First-principles data

Compound	Symmetry	Method	Remark	Result
ordered PtAl₀.₇₅Ga₀.₂₅	Im-3m, #229	DFT-PBEsol	-	bulk modulus 201 GPa
SiC3O8	C2	DFT-PBEsol	-	electron effective mass m* 0.81 mₑ
NaTlSSe	I2₁2₁2₁, #24	MACE-MPA-0 (machine-learned potential)	doubtful: it relaxed to a cell whose proportions differ from the given one's by over 8%	polycrystalline shear modulus in the Voigt-Reuss-Hill approximation 7.30 GPa; Young's modulus (Voigt–Reuss–Hill average) 19.97 GPa; νH 0.368; longitudinal sound velocity vl (polycrystalline) 2.797 km s⁻¹; polycrystalline shear wave velocity 1.277 km s⁻¹; elastic Debye temperature θD 135.8 K
TaPdAl	I4mm	DFT-PBEsol	-	elastic Debye temperature θD 374.7 K
NaBa₄B₃N₆	Im-3m, #229	PET-OMat-S (machine-learned potential)	-	Tr(κL)/3 at 300 K 1.805 W/(m·K); average lattice thermal conductivity of the isotopically pure crystal at 300 K 1.806 W/(m·K)
NaLiZrSe₃	C2/m, #12	DFT-r2SCAN	-	average ε∞ 6.995; directionally averaged long-wavelength refractive index 2.645
Mg₂CdZnSe₂S₂	Amm2, #38	DFT-HSE06	-	atomic volume 24 Å³/atom
CsRb2InCl4	P2/m	DFT (LDA)	-	E_f -2.1 eV/atom